First-principles data

C10H10Cl2Cr2N2O6 [P21/c] was studied in r2SCAN+rVV10, where its magnitude of e²qQ/h at the Cr site equals 26.6 MHz, its highest nuclear quadrupole resonance frequency of chromium equals 13.3 MHz, its zz component of the Cl electric-field-gradient tensor in its principal axis system equals 15.0 ×10²¹ V/m², its quadrupole asymmetry parameter for chlorine equals 0.08, its magnitude of e²qQ/h at the Cl site equals 29.6 MHz and its highest nuclear quadrupole resonance frequency of chlorine equals 14.8 MHz. TaMn2Ga5 [I4/mmm] was studied in DFT-r2SCAN, where its magnitude of e²qQ/h at the Mn site equals 42.7 MHz and its highest nuclear quadrupole resonance frequency of manganese equals 12.8 MHz. Within DFT-r2SCAN, Ag2ZrTi2S6 [P-31m] is found to have a magnitude of e²qQ/h at the S site of 5.26 MHz and a highest nuclear quadrupole resonance frequency of sulfur of 2.66 MHz. RbLiWS4 [P21/m] was studied in r2SCAN+rVV10, where its magnitude of e²qQ/h at the Li site equals 0.083 MHz, its highest nuclear quadrupole resonance frequency of lithium equals 0.042 MHz, its zz component of the W electric-field-gradient tensor in its principal axis system equals -3.23 ×10²¹ V/m² and its quadrupole asymmetry parameter for tungsten equals 0.01. Within DFT-r2SCAN, Hf3N [P6322] is found to have a magnitude of e²qQ/h at the N site of 0.088 MHz and a highest nuclear quadrupole resonance frequency of nitrogen of 0.066 MHz. InCrSeF2 [P4/mmm] was studied in DFT-r2SCAN, where its magnitude of e²qQ/h at the Cr site equals 13.7 MHz, its highest nuclear quadrupole resonance frequency of chromium equals 6.84 MHz, its zz component of the Se electric-field-gradient tensor in its principal axis system equals -9.18 ×10²¹ V/m², its quadrupole asymmetry parameter for selenium equals 0.00, its zz component of the F electric-field-gradient tensor in its principal axis system equals 11.4 ×10²¹ V/m² and its quadrupole asymmetry parameter for fluorine equals 0.04. K2LiSrCl5 [Cmc21] was studied in r2SCAN+rVV10, where its magnitude of e²qQ/h at the Sr site equals 13.2 MHz and its highest nuclear quadrupole resonance frequency of strontium equals 2.10 MHz. BaCu2Si [Pmmn] was studied in DFT-r2SCAN, where its magnitude of e²qQ/h at the Cu site equals 42.5 MHz, its highest nuclear quadrupole resonance frequency of copper equals 21.3 MHz, its zz component of the Si electric-field-gradient tensor in its principal axis system equals 0.47 ×10²¹ V/m² and its quadrupole asymmetry parameter for silicon equals 0.04. Within r2SCAN+rVV10, CdSnAsP [I212121] is found to have a magnitude of e²qQ/h at the As site of 115 MHz, a highest nuclear quadrupole resonance frequency of arsenic of 62.3 MHz, a zz component of the P electric-field-gradient tensor in its principal axis system of -6.12 ×10²¹ V/m² and a quadrupole asymmetry parameter for phosphorus of 0.74. Within DFT-r2SCAN, K3ScZr2S6 [C2/m] is found to have a magnitude of e²qQ/h at the Zr site of 4.37 MHz and a highest nuclear quadrupole resonance frequency of zirconium of 1.31 MHz. BaNiIn4 [Cmcm] was studied in DFT-r2SCAN, where its magnitude of e²qQ/h at the Ni site equals 3.20 MHz and its highest nuclear quadrupole resonance frequency of nickel equals 1.61 MHz. Within r2SCAN+rVV10, La4AsS2 [Cmcm] is found to have a magnitude of e²qQ/h at the S site of 1.32 MHz and a highest nuclear quadrupole resonance frequency of sulfur of 0.658 MHz. BaGeN [C2/m] was studied in DFT-r2SCAN, where its magnitude of e²qQ/h at the Ge site equals 38.3 MHz, its highest nuclear quadrupole resonance frequency of germanium equals 6.38 MHz, its zz component of the N electric-field-gradient tensor in its principal axis system equals -1.26 ×10²¹ V/m², its quadrupole asymmetry parameter for nitrogen equals 0.34, its magnitude of e²qQ/h at the N site equals 0.622 MHz and its highest nuclear quadrupole resonance frequency of nitrogen equals 0.520 MHz. LiMnSb [P4/nmm] was studied in DFT-r2SCAN, where its magnitude of e²qQ/h at the Mn site equals 9.13 MHz, its highest nuclear quadrupole resonance frequency of manganese equals 2.74 MHz, its zz component of the Sb electric-field-gradient tensor in its principal axis system equals -1.99 ×10²¹ V/m², its quadrupole asymmetry parameter for antimony equals 0.00, its magnitude of e²qQ/h at the Sb site equals 26.2 MHz and its highest nuclear quadrupole resonance frequency of antimony equals 7.85 MHz. K3LuSb2O6 [P-3m1] was studied in DFT-r2SCAN, where its magnitude of e²qQ/h at the Sb site equals 416 MHz, its highest nuclear quadrupole resonance frequency of antimony equals 125 MHz, its zz component of the O electric-field-gradient tensor in its principal axis system equals 7.86 ×10²¹ V/m², its quadrupole asymmetry parameter for oxygen equals 0.16, its magnitude of e²qQ/h at the O site equals 4.87 MHz and its highest nuclear quadrupole resonance frequency of oxygen equals 1.45 MHz. RbBaYCl6 [P-31c] was studied in r2SCAN+rVV10, where its magnitude of e²qQ/h at the Cl site equals 6.28 MHz and its highest nuclear quadrupole resonance frequency of chlorine equals 3.46 MHz. Tl2ZrBr4Cl2 [C2/m] was studied in r2SCAN+rVV10, where its magnitude of e²qQ/h at the Cl site equals 6.35 MHz and its highest nuclear quadrupole resonance frequency of chlorine equals 3.18 MHz. SmRuGe [Pnma] was studied in DFT-r2SCAN, where its magnitude of e²qQ/h at the Ge site equals 26.2 MHz and its highest nuclear quadrupole resonance frequency of germanium equals 4.20 MHz. Within r2SCAN+U+rVV10, Ti3SBr7 [P3m1] is found to have a magnitude of e²qQ/h at the S site of 1.77 MHz and a highest nuclear quadrupole resonance frequency of sulfur of 0.886 MHz. Within DFT-r2SCAN, Na2BaTa2O7 [I4/mmm] is found to have a magnitude of e²qQ/h at the Ba site of 22.9 MHz, a highest nuclear quadrupole resonance frequency of barium of 11.4 MHz, a zz component of the Ta electric-field-gradient tensor in its principal axis system of -9.80 ×10²¹ V/m², a quadrupole asymmetry parameter for tantalum of 0.00, a magnitude of e²qQ/h at the Ta site of 751 MHz and a highest nuclear quadrupole resonance frequency of tantalum of 161 MHz. Within r2SCAN+rVV10, Rb3BiSc2Se6 [C2/m] is found to have a magnitude of e²qQ/h at the Sc site of 2.44 MHz and a highest nuclear quadrupole resonance frequency of scandium of 0.521 MHz. Within DFT-r2SCAN, SrCaCuGeSi2 [Fmmm] is found to have a magnitude of e²qQ/h at the Ca site of 0.150 MHz, a highest nuclear quadrupole resonance frequency of calcium of 0.029 MHz, a zz component of the Cu electric-field-gradient tensor in its principal axis system of 5.24 ×10²¹ V/m², a quadrupole asymmetry parameter for copper of 0.21, a magnitude of e²qQ/h at the Cu site of 27.9 MHz and a highest nuclear quadrupole resonance frequency of copper of 14.0 MHz. CsReO2Cl4 [P21/c] was studied in DFT-r2SCAN, where its magnitude of e²qQ/h at the Re site equals 1304 MHz and its highest nuclear quadrupole resonance frequency of rhenium equals 356 MHz. Within DFT-r2SCAN, Cs4K3NaF8 [R-3m] is found to have a magnitude of e²qQ/h at the Na site of 1.22 MHz and a highest nuclear quadrupole resonance frequency of sodium of 0.608 MHz. Within r2SCAN+rVV10, NaSr2InCl6 [R3] is found to have a magnitude of e²qQ/h at the In site of 50.2 MHz and a highest nuclear quadrupole resonance frequency of indium of 8.37 MHz. Within r2SCAN+rVV10, MgZrSe3 [P21/m] is found to have a magnitude of e²qQ/h at the Zr site of 10.2 MHz and a highest nuclear quadrupole resonance frequency of zirconium of 2.92 MHz. V2PdGa [P4/mmm] was studied in DFT-r2SCAN, where its magnitude of e²qQ/h at the Pd site equals 173 MHz, its highest nuclear quadrupole resonance frequency of palladium equals 52.0 MHz, its zz component of the Ga electric-field-gradient tensor in its principal axis system equals -4.97 ×10²¹ V/m², its quadrupole asymmetry parameter for gallium equals 0.00, its magnitude of e²qQ/h at the Ga site equals 20.5 MHz and its highest nuclear quadrupole resonance frequency of gallium equals 10.3 MHz. RbNaB2Br8 [R-3] was studied in r2SCAN+rVV10, where its magnitude of e²qQ/h at the Na site equals 0.283 MHz, its highest nuclear quadrupole resonance frequency of sodium equals 0.142 MHz, its zz component of the B electric-field-gradient tensor in its principal axis system equals -0.157 ×10²¹ V/m², its quadrupole asymmetry parameter for boron equals 0.00, its magnitude of e²qQ/h at the B site equals 0.154 MHz and its highest nuclear quadrupole resonance frequency of boron equals 0.077 MHz. Within DFT-r2SCAN, HfTa8Nb2 [C2/m] is found to have a magnitude of e²qQ/h at the Nb site of 12.7 MHz and a highest nuclear quadrupole resonance frequency of niobium of 2.11 MHz. Sr2Co2GaC [Immm] was studied in DFT-r2SCAN, where its magnitude of e²qQ/h at the Co site equals 50.6 MHz, its highest nuclear quadrupole resonance frequency of cobalt equals 10.7 MHz, its zz component of the Ga electric-field-gradient tensor in its principal axis system equals -12.6 ×10²¹ V/m², its quadrupole asymmetry parameter for gallium equals 0.57, its magnitude of e²qQ/h at the Ga site equals 52.0 MHz and its highest nuclear quadrupole resonance frequency of gallium equals 27.4 MHz. Within DFT-r2SCAN, SrPdSn [P21/c] is found to have a magnitude of e²qQ/h at the Pd site of 184 MHz, a highest nuclear quadrupole resonance frequency of palladium of 53.3 MHz, a zz component of the Sn electric-field-gradient tensor in its principal axis system of -14.1 ×10²¹ V/m² and a quadrupole asymmetry parameter for tin of 0.96. C18H32CuN2O8P2 [P-1] was studied in r2SCAN+rVV10, where its magnitude of e²qQ/h at the Cu site equals 76.6 MHz, its highest nuclear quadrupole resonance frequency of copper equals 38.4 MHz, its zz component of the P electric-field-gradient tensor in its principal axis system equals 4.15 ×10²¹ V/m² and its quadrupole asymmetry parameter for phosphorus equals 0.58.